First-principles data

Q: What does HSE06 ΔSCF on r²SCAN+rVV10 geometries give for a surface Al atom (bonded to 3 N, and to F of the adsorbate; 0.2 Å below the adsorbate-free surface's top heavy atom; one of 2 alike) beside intact adsorbed hexafluoroacetylacetone (enol) on pristine AlN (10$\bar{1}$0) facet (at a coverage of 1.08/nm²) (remark: its lab check passed, but had no case like this; its calibration, in a metal, may not carry over; at best metastable, as a reacted form is lower)?
A: The Al 2p3/2 core ionization energy (relative to the vacuum level of the surface with no adsorbate, calibrated using one experimental peak) is 78.24 eV.